{"formula": "c-Si", "case": "substitutional aluminum impurity paired with a substitutional selenium impurity, total magnetization (μB): 0 for q = +1, 1 for q = 0", "xc": "HSE06", "remark": "such values missed their lab check", "emission width at 0 K (electron capture at charge +1) [eV]": 0.07, "emission width at 0 K (hole capture at charge 0) [eV]": 0.08}
{"formula": "h-BN-like GaN with 33.3% Gd substitution on the cation sublattice, layers constrained to be planar", "case": "ε_xx = ε_yy = +1% referred to the wurtzite phase's (0001) plane, one SQS realization, Ga32Gd16N48", "xc": "HSE06 on r2SCAN+rVV10 geometries", "remark": "this method missed its lab check; 4f levels left out", "calculated band gap (counting any defect levels) [eV]": 2.37}
{"formula": "vapor-phase conversion of HfI4 and SiH(CH3)3 into HfHI3 and SiI(CH3)3 by exchange of ligands", "xc": "r2SCAN-D4//ωB97X-D3(BJ)", "remark": "not checked against measurements", "reaction enthalpy at 298 K [kJ/mol]": 93.0}
{"formula": "Ga-Zn-O in the amorphous phase (Ga:Zn at. ratio 2:1)", "case": "O atom (bonded to 2 Ga and 1 Zn; 3.32 Å from the defect) at interstitial H (charge -1; as a hydroxyl; nearest metals Zn at 2.4 Å, Ga at 2.4 Å, Ga at 2.4 Å, Zn at 2.5 Å and Ga at 2.6 Å)", "xc": "HSE06 on r2SCAN geometries", "remark": "such values missed their lab check; a learned potential made the glass; metals trap two of the electrons; includes a lasting rearrangement of the glass", "quadrupole coupling C_Q of ¹⁷O [MHz]": 6.04}
{"formula": "aqueous-phase scission of the silicon–oxygen bond in Si(OH)2F-OSiH3 (a molecular model for SiO2) by the OH⁻ ion", "case": "6 extra explicit H2O, [etchant] = 1 M, associative pathway", "xc": "PBE0-D3(BJ)/SMD//B3LYP-D4", "remark": "this method missed its lab check", "Gibbs energy of the product complex relative to the separated reactants (25 °C) [kJ/mol]": -31.3}
{"formula": "zircon (O4SiZr)", "case": "zirconium-site vacancy, charge -1, spin 1/2, about C1 symmetry, nucleus: O with 1 Si at 1.63 Å and 2 Zr at 2.13 to 2.34 Å, 2.76 Å from the atom with the most spin", "xc": "r2SCAN on HSE06 geometries", "remark": "this charge is never the stable one; the state is in doubt; the sign means little, as η is near 1", "quadrupole coupling eQVzz/h of ¹⁷O [MHz]": 2.58}
{"formula": "amorphous In-Ga-Zn oxide (In:Ga:Zn = 1:3:2)", "case": "O atom (neighbours Ga at 1.85 Å (which has 4 O), Ga at 1.90 Å (4 O), Zn at 1.92 Å (4 O); 2.28 Å from the defect) at an O vacancy (charge 0; the missing O was bonded to 1 In, 1 Ga and 2 Zn; nearest metals In at 1.5 Å, Zn at 1.8 Å, Ga at 2.0 Å, Zn at 2.5 Å and Ga at 3.6 Å), 1 eV broadening, energy scale calibrated to ZnO's measured peak", "xc": "LAK with a full core hole on r2SCAN geometries", "remark": "such values missed their lab check; a learned potential made the glass", "onset of the O K-edge absorption (where the cross-section reaches 0.25 Mb) [eV]": 532.22, "centroid of the O K-edge absorption (over 528 to 548 eV) [eV]": 538.58, "peak energy of the O K-edge absorption (1st of 3 peaks) [eV]": 534.1, "peak energy of the O K-edge absorption (2nd of 3 peaks) [eV]": 535.4, "peak energy of the O K-edge absorption (3rd of 3 peaks) [eV]": 541.7}
{"formula": "RhSi", "sg": "No. 62", "case": "sulfur interstitial defect, energetically preferred site, S surrounded by 1 Si and 3 Rh, off-site Si host atoms, with respect to the isolated S2 molecule", "xc": "r2SCAN", "remark": "not checked against measurements", "solution energy (without zero-point energy) [eV]": 3.02, "solution energy (with zero-point energy) [eV]": 3.08}
{"formula": "Zr", "sg": "No. 194", "case": "calcium diffusing by the vacancy mechanism, Zr-site substitutional–vacancy pair, vacancy also on the Zr site", "xc": "RPBE on r2SCAN geometries", "remark": "not checked against measurements", "migration barrier (in all three dimensions) [eV]": 0.76, "top of the highest hop in which the guest moves (above the lowest guest-vacancy pair) [eV]": 0.22, "solute-vacancy binding energy (positive if they attract) [eV]": 0.25}
{"formula": "zinc-blende GaP", "case": "nitrogen atom occupying a phosphorus lattice site paired with a gallium-site vacancy, charge -2, spin 1/2, about C1 symmetry, nucleus: Ga with 4 P at 2.34 to 2.38 Å, 2.34 Å from the atom with the most spin", "xc": "DD-PBE0 on HSE06 geometries", "net spin on the atom (in its Voronoi cell) [electrons]": 0.007}
{"formula": "Y_Hf in an amorphous HfO2/amorphous SiO2 stack between TiN(001) electrodes with 1.7 excess O per nm²", "case": "2.6 Å from the electrode surface plane at interface 1 (a-HfO2), coordinated by 1 N + 6 O, 8.6×10¹³ cm⁻²", "xc": "PBEsol", "remark": "one site in one model", "number of Bader electrons that the electrode gains from the defect": -0.46, "Bader charge of the Y atom [e]": 2.10}
{"formula": "dangling bond on an O bonded to a single Ge, near the interface of GeO2 on Ge(110)", "case": "depth in a-GeO2 = 1.6 Å, relative to interface 1", "xc": "HSE06", "remark": "one site in one model; the defect moves or rebonds away from this site; a nearby site is lower; a lower state of another sort isn't counted; its rebonding leaves an atom further out short of a bond; this method missed its lab check", "transition level above valence band of Ge (0/-1) [eV]": 0.54, "transition level below conduction band of Ge (0/-1) [eV]": 0.13, "transition level above valence band of amorphous GeO2 (0/-1) [eV]": 3.76, "transition level below conduction band of amorphous GeO2 (0/-1) [eV]": 1.43}
{"formula": "ZnEt2 adsorbed on a free monolayer of MoSe2", "case": "undissociated, 0.66 molecules/nm²", "xc": "r2SCAN+rVV10", "deformation energy of the surface [eV]": 0.00, "deformation energy of the adsorbate [eV]": 0.01, "interaction energy of the deformed adsorbate and surface [eV]": -0.52, "nonlocal dispersion term of the adsorption energy [eV]": -0.36}
{"formula": "the reaction Rh(MeCp)(chd)* + O* → Rh(MeCp)* + cyclo[CH(O)CH2CH2CHCHCH]* on Rh(111) precovered with 7.6 O per nm²", "case": "1.57 nm² cell, chd: 1,3-cyclohexadiene", "xc": "optB88-vdW//rev-vdW-DF2", "remark": "the same calculation in rev-vdW-DF2 missed its lab check on clean surfaces' barriers; includes a transfer of charge that depends on the cell, and is probably overstated; the layer has a lower arrangement that the search missed; the layer rearranges into a higher form than its reference, and a lower one may exist; the search may have missed a lower arrangement of the layer; the path may rise further; only an estimate, as no saddle converged", "activation barrier from the separately adsorbed reactants [eV]": 1.31}
{"formula": "an adlayer of ZrCp on Al-terminated D023-ZrAl3(110)", "case": "1.47 nm² cell", "xc": "rev-vdW-DF2", "remark": "not checked against measurements; a forced packing, past saturation", "mean formation energy per adsorbate (4.8 per nm², against Zr(s), CH4(g) and H2(g)) [eV]": 4.47, "mean formation energy per adsorbate (5.4 per nm², against Zr(s), CH4(g) and H2(g)) [eV]": 4.80}
{"formula": "rutile O2Sn", "case": "gallium atom occupying a tin lattice site paired with a gallium atom occupying a tin lattice site, lowest-energy configuration for each charge state", "xc": "DD-r2SCAN", "remark": "the supercell may bias an open shell's anisotropy; not checked against measurements", "lowest principal value of the elastic dipole (positive if it expands the crystal) (charge -1, Fermi level at the valence band top) [eV]": -15.8, "middle principal value of the elastic dipole (positive if it expands the crystal) (charge -1, Fermi level at the valence band top) [eV]": -14.3, "highest principal value of the elastic dipole (positive if it expands the crystal) (charge -1, Fermi level at the valence band top) [eV]": -3.5}
{"formula": "elementary step SiH4(ads) + I(ads) → SiH3(ads) + HI(ads) on Si-terminated TaSi2(10-12) at a precoverage of 6.5 I nm⁻²", "case": "A = 1.53 nm²", "xc": "rev-vdW-DF2", "remark": "not checked against measurements; the surface itself rearranges; an adsorbed state may be short-lived; the layer rearranges into a higher form than its reference, and a lower one may exist; the search may have missed a lower arrangement of the layer", "reaction energy (each species adsorbed separately) [eV]": 0.69}
{"formula": "elementary step SiCl3N(CH3)2* → SiCl2N(CH3)2* + Cl* at the Si/Ti-terminated (0001) surface of Ti5Si3", "xc": "optB88-vdW//rev-vdW-DF2", "remark": "the same calculation in rev-vdW-DF2 missed its lab check; the program warned about an electronic state; the saddle is mainly another motion than the bond's breaking", "activation barrier from the adsorbed reactant [eV]": 0.07, "energy of the transition state relative to the gas-phase reactant [eV]": -1.09}
{"formula": "CdSe", "sg": "No. 186", "case": "wurtzite, (0001)[1-100] shear, all other stress components relaxed", "xc": "RPBE", "true shear stress (at 1.4% shear strain) [GPa]": 0.18, "true shear stress (at 3.5% shear strain) [GPa]": 0.44, "true shear stress (at 7% shear strain) [GPa]": 0.87, "true shear stress (at 10.5% shear strain) [GPa]": 1.27, "true shear stress (at 14% shear strain) [GPa]": 1.64, "true shear stress (at 17.5% shear strain) [GPa]": 1.96}
{"formula": "(010)-oriented freestanding β-Ga2O3 (C2/m) film 12 cation layers thick", "case": "indexed with a = 12.2 Å, b = 3.0 Å, c = 5.8 Å, no adsorbates", "xc": "r2SCAN+rVV10", "remark": "not checked against measurements", "effective coordination number in cation layer 1 (counted from the surface, mean of both faces)": 4.3, "effective coordination number in cation layer 2 (counted from the surface, mean of both faces)": 4.5, "effective coordination number in cation layer 3 (counted from the surface, mean of both faces)": 4.8, "effective coordination number in cation layer 4 (counted from the surface, mean of both faces)": 4.9, "effective coordination number in cation layer 5 (counted from the surface, mean of both faces)": 4.9, "effective coordination number in cation layer 6 (counted from the surface, mean of both faces)": 4.9}
{"formula": "Ta2N", "sg": "P-3m1", "case": "free-standing 2.94 nm thick (0001) film, 18 atomic layers, both faces Ta-terminated and cut 1.26 Å above the next N layer", "xc": "RPBE on rescaled r2SCAN geometries", "remark": "not checked against measurements", "excess energy over the bulk crystal (0 K) [eV/atom]": 0.162, "excess energy per nominal surface area (0 K) [J/m²]": 2.80}
{"formula": "NbSi2", "sg": "No. 180", "case": "interstitial carbon diffusion, fast-diffusion direction, which lies in the (001) plane, CH4/H2 atmosphere at 1 bar per gas, dilute-limit model excluding compound formation", "xc": "RPBE + harmonic transition-state theory on rescaled r2SCAN geometries and vibrations", "remark": "not checked against measurements", "log10 of the permeability in atoms/(m s) (100 °C)": -35.9, "log10 of the permeability in atoms/(m s) (400 °C)": -7.6, "log10 of the permeability in atoms/(m s) (800 °C)": 5.7}
{"formula": "the reaction Ru(CO)4* → Ru(CO)3* + CO* on Ru/Si-terminated CsCl-type RuSi(110) precovered with 10.3 H per nm²", "case": "0.97 nm² cell", "xc": "optB88-vdW//rev-vdW-DF2", "remark": "the same calculation in rev-vdW-DF2 missed its lab check on clean surfaces' barriers; the layer rearranges into a higher form than its reference, and a lower one may exist; only an estimate, as no saddle converged", "energy of the transition state relative to the gas-phase reactant [eV]": -2.58}
{"formula": "wurtzite GaN", "case": "tin atom occupying a gallium lattice site paired with a fluorine interstitial defect, charge 0, Cs symmetry, local vibrational mode: the 4th highest of 6, mainly a stretch of Sn-F, in a phonon gap", "xc": "r2SCAN", "share of the mode's kinetic energy (on the defect's F)": 0.67, "share of the mode's kinetic energy (on an N 2.29 Å from the defect's F)": 0.05, "share of the mode's kinetic energy (on an N 2.30 Å from the defect's F)": 0.04, "share of the mode's kinetic energy (on a Sn 2.04 Å from the defect's F)": 0.04, "share of the mode's kinetic energy (on an N 2.35 Å from the defect's F)": 0.04, "share of the mode's kinetic energy (on an N 2.42 Å from the defect's F)": 0.03}